L12 PtPd3, under biaxial strain of -1% in the (001) plane by HSE06 hybrid DFT => calculated Eg 0.00 eV
LiIrSe2 in R-3m, +3% biaxial strain in the (11-20) plane by GLLB-SC => calculated Eg 1.40 eV
chalcopyrite copper gallium diselenide by MS-B86bl => calculated Eg 0.35 eV; vs measured: band gap 1.67 eV (chalcopyrite)
NbRuMo2 intermetallic in F-43m by HSE06 hybrid DFT => calculated Eg 0.00 eV
ZrNbCSn in P-3m1 by r2SCAN meta-GGA => calculated Eg 0.00 eV
HfNiBi in F-43m by PBEsol+DMFT => calculated Eg 0.00 eV
calcium copper indium sulfide CaCu2InS4 in I-42m by r2SCAN+D3(BJ) => calculated Eg 0.00 eV
Ba2BiSbO6 in R-3, -2% biaxial strain in the (0001) plane by DD-RSH-CAM => calculated Eg 3.67 eV
cesium lithium iodide Cs2Li3I5 in C2/m, under 6 GPa by HSE06 hybrid DFT => calculated Eg 4.62 eV
tin telluride in Pnma, under biaxial strain of -3% in the (100) plane by LDA (VWN) => calculated Eg 0.00 eV; vs measured: unstrained SnTe (NaCl type, Fm-3m): band gap 0.18 eV (300 K)
AlScCu2O2Te2 in P4mm by HSE06 hybrid DFT => calculated Eg 0.00 eV
WZrS2Se2 in P3m1, under biaxial strain of -0.8% in the (0001) plane by HSE12s => calculated Eg 0.00 eV
MgScCu4 in F-43m, +1% uniaxial strain along [111] by WC => calculated Eg 0.00 eV
In3Ga2P3Sb2 in R3m by r2SCAN+D3(BJ)+SOC => calculated Eg 0.00 eV
IrSbP in P21/c, under biaxial strain of -1.5% in the (001) plane by DD-RSH-CAM+SOC => calculated Eg 1.06 eV
magnesium cadmium zinc sulfide MgCdZn3S5 in R3m, under biaxial strain of -2% in the (0001) plane by Hartree-Fock => calculated Eg 9.41 eV